a-InGaZnO4, O atom (bonded to 2 In and 1 Zn; to 2 In and 2 Zn without the defect; 3.07 Å from the defect) at an O vacancy (charge 0; the missing O was bonded to 1 In, 1 Ga and 2 Zn; nearest metals Ga at 1.7 Å, Zn at 1.8 Å, Zn at 2.3 Å, In at 2.4 Å and Zn at 3.2 Å) | HSE06 on r²SCAN geometries (remark: such values missed their lab check; a learned potential made the glass) | ¹⁷O quadrupolar coupling constant C_Q 4.99 MHz